Computed values

r²SCAN on r²SCAN+rVV10 geometries predicts that one Ar atom in amorphous TiSi2O6 (at one cell's bottleneck, in a ring of 3 Ti, 4 Si and 7 O atoms, centred 2.19 Å from the nearest atom of the undisturbed glass, closest contact Ar to O 2.59 Å) (remark: not checked against measurements; a learned potential made the glass; counted from a lower form of the glass) has a barrier to diffusion (highest point of the easiest path through the glass, relative to the lowest site) of 1.50 eV. PBE0-D3(BJ) on r²SCAN+rVV10 geometries gives one N2 molecule in amorphous Si44O66 cell representing SiOₓ at x = 1.5 (at one cell's bottleneck, in a ring of 7 Si and 7 O atoms, centred 2.27 Å from the nearest atom of the undisturbed glass, closest contact N to O 2.54 Å) (remark: not checked against measurements; the glass is a bond-switching model; a lower site may be missing; the top is approximate, as no saddle converged) a barrier to diffusion (highest point of the easiest path through the glass, relative to the lowest site) of 1.30 eV. r²SCAN+rVV10 predicts that one Ne atom in glassy La2Si2O7 (at one supercell's bottleneck, with a closest Ne–O contact of 2.37 Å and its centre 1.87 Å from the nearest atom of the empty host) (remark: not checked against measurements; a learned potential made the glass; bonds of the glass change; the gas only turns or shifts at the saddle; counted from a lower form of the glass; a structure isn't fully relaxed; the top is approximate, as no saddle converged) has a barrier to diffusion (highest point of the easiest path through the glass, relative to the lowest site) of 1.37 eV. r²SCAN+rVV10 predicts that one Ar atom in amorphous HfAl2O5 (at one cell's bottleneck, in a ring of 4 Al, 1 Hf and 5 O atoms, centred 1.84 Å from the nearest atom of the undisturbed glass, closest contact Ar to O 2.38 Å) (remark: not checked against measurements; a learned potential made the glass; counted from a lower form of the glass) has a barrier to diffusion (highest point of the easiest path through the glass, relative to the lowest site) of 2.80 eV. r²SCAN on r²SCAN+rVV10 geometries gives one H2 molecule in glassy WO3 (remark: not checked against measurements; a learned potential made the glass; its cells are open ones, with large voids; in some cells a lower path may be missing, or a structure isn't fully relaxed, or the top is approximate, as no saddle converged) a barrier to diffusion (highest point of the easiest path through the glass, relative to the lowest site, median over 3 cells) of 0.06 eV.